With SG4, we obtain for ordered Zr0.25Hf0.75Si0.75Ge0.25 (Pm) (same cell size and shape as ZrTi3Si3Ge) a density of states within about 0.2 eV of the Fermi energy of 0.238 states/eV per atom.
Calculations on YCu2Si2 (I4/mmm) (at 16 GPa) with PBEsol yield a density of states within about 0.2 eV of the Fermi energy of 0.221 states/eV per atom.